Computed values

monoclinic MgAgF4 (P2_1/c, #14), neutral vacant magnesium site, 24-atom cell, μ_i = μ_i(pure element)
functional: rev-vdW-DF2
remark: doubtful: it includes the strain energy of another functional's geometry
formation energy: 10.28 eV